Formula, Space group, Case, Theory, Remark, Result, expt.
InBi₂Se₄ (indium bismuth selenide), R-3m, "isolated sheet, 1-layer-thick film", HSE06+D3(BJ), -, calculated band gap 0.00 eV, -
VCrRu₂ intermetallic, P4/mmm, -, SevenNet-l3i5 (machine-learned potential), -, energy of mixing from VRu and CrRu in the Pm-3m structure -10.31 meV/atom, -
Sc₃AgIn₂ intermetallic, P4/mmm, "(110) surface, t_film = 7.1 Å", r2SCAN meta-GGA, -, work function 3.88 eV, -
Ga₃Al₂N₂As₃, Cm, "neutral As interstitial (Asᵢ), calculated in a cell of 40 atoms", r2SCAN meta-GGA, -, largest shift of a host atom 1.092 Å, -
B₄AsP₃, P-43m, -, DFT (PBEsol), -, hole mass (harmonic mean over directions) 0.274 m_e; shear modulus (Hill average) 153.1 GPa; Young's modulus (Hill average) 349.2 GPa; highest zone-centre vibration of the computed cell 783.0 cm⁻¹; energy of mixing from BP and BAs in the F-43m structure 11.75 meV/atom; Poisson's ratio (Hill average) 0.141, -
V₄W₃Mn intermetallic, P4/mmm, "(110) surface, t_film = 6.4 Å", PET-OMat-S (machine-learned potential), -, surface energy 2.85 J/m2, -
La₂W₂O₉ (lanthanum tungsten oxide), P-1, "Ti at the La position (Ti_La) (site 1 of 2), 1 in every 4 substituted", r2SCAN meta-GGA, -, substitution energy 4.49 eV, -
La5RuSn2, Pbam, -, DFT (PBEsol), -, formation energy -0.60 eV/atom, -
CaMg₂Cu₂ intermetallic, P-1, -, HSE12s, -, volume 22.2 Å³/atom, -
WPt₁₂ intermetallic, Im-3, -, BLYP, doubtful: it includes the strain energy of another functional's geometry, formation energy -0.03 eV/atom, -
Ti₃AgS₆ (titanium silver sulfide), R-3, "(11-20) surface, t_film = 11.7 Å", r2SCAN+D3(BJ)-ATM, -, work function 5.46 eV, -
Np2Pd2In, P4/mbm, "(100) surface, 7.5 Å film", PBEsol+SOC, not the ground state, surface energy 1.54 J/m2, -
Li7TaO6, R3, "In substituting for Li (site 1 of 3), 1 in 14", DD-RSH-CAM, -, calculated gap between filled and empty levels 4.042 eV, -
SrAl₂P₂ (strontium aluminum phosphide), P6₃/mmc, "neutral Al interstitial (Alᵢ), relative to the pure elements, supercell of 40 atoms", DFT-LDA, doubtful: it includes the strain energy of another functional's geometry, formation energy 1.32 eV, -
RbAg₃CdC₆N₆, P312, -, DFT (PBEsol), -, lattice constant a 7.066 Å; lattice constant c 8.189 Å, -
La₂Au₂Ga intermetallic, P4/mbm, "(100) surface, t_film = 7.9 Å", TASK, doubtful, density of states within about 0.2 eV of the Fermi level 0.744 states/eV per atom, -
Fe₂Pd₆Ag intermetallic, C2/m, "(001) surface, t_film = 7.6 Å", HSE06 hybrid DFT, -, density of states within about 0.2 eV of the Fermi level 0.366 states/eV per atom; spin polarisation near the Fermi level -39.79 %; largest spin moment on one atom 3.689 μB, -
CdSiN₂, Pna2₁, "C at the N position (C_N) (site 2 of 2), 1 in every 16 substituted", TASK, -, calculated widest gap near the Fermi level 1.496 eV; calculated gap between filled and empty levels 0.597 eV, -
Cu2ZnSiS2Te2, C2, "Se substituting for Te, 1 in 8", evGW@r2SCAN, -, calculated widest gap near the Fermi level 1.521 eV; calculated gap between filled and empty levels 1.521 eV, -
Ag₃TeSe₃Br, R3m, "Bi at the Se position (Bi_Se), 1 in every 12 substituted", SCAN+rVV10, -, net spin moment of the cell 0.997 μB; largest spin moment on one atom 0.318 μB, -
BeCdSn₂P₄ (beryllium cadmium tin phosphide), I-4, -, MS2, -, hole mass (harmonic mean over directions) 0.227 m_e, -
TiHfNbC3, I4mm, -, PET-OMAD-S (machine-learned potential), -, shear modulus (Hill average) 167.8 GPa; Young's modulus (Hill average) 412.1 GPa; elastic constant C11 468.2 GPa; elastic constant C12 190.5 GPa; elastic constant C13 98.76 GPa; elastic constant C33 561.7 GPa, -
Zr₄SnC₂As, P-6m2, "P at the As position (P_As), 1 in every 4 substituted", r2SCAN meta-GGA, -, substitution energy -0.33 eV, -
TlNiGaF₆ (thallium nickel gallium fluoride), P312, "neutral F vacancy (V_F), relative to the pure elements, supercell of 27 atoms", r2SCAN+rVV10, -, formation energy 5.31 eV, -
In₂GaP₃ (indium gallium phosphide), P2₁, "neutral P interstitial (Pᵢ), relative to the pure elements, supercell of 24 atoms", HSE06 hybrid DFT, doubtful: it includes the strain energy of another functional's geometry, formation energy 3.44 eV, -
CdZrF6, Fm-3m, "(001) surface, 4.2 Å film", r2SCAN+rVV10, -, electron affinity 4.26 eV, -
WV₂O₅N, Cm, middle impurity pair, DFT (PBEsol), doubtful: the reference from which the result counts may be unsound, interaction energy of the pair (negative for attraction) 0.114 eV, -
Ir2CuZn3, P2/m, -, vdW-DF-C09, -, calculated band gap 0.00 eV, -
KZrTe2, -, "(11-20) film, about 8 Å thick (on the ordered crystal's own axes), with Rb for the outermost K", vdW-DF-C09, -, calculated band gap 0.00 eV, -
Ti₄AlN₃ (titanium aluminum nitride), P6₃/mmc, -, LC-ωPBE, doubtful, calculated widest gap near the Fermi level 2.028 eV; calculated gap between filled and empty levels 2.028 eV, "band gap = 0 eV (a metal, no gap)"
V5W3Pd4, I4mm, -, PET-OMat-S (machine-learned potential), -, transverse speed of sound in a polycrystal 1.642 km/s; elastic Debye temperature 226.1 K, -
Mg₂Ga₂S₅ (magnesium gallium sulfide), P-3m1, "isolated sheet, 2 monolayers", DFT-LDA, -, electron effective mass 0.18 m_e, -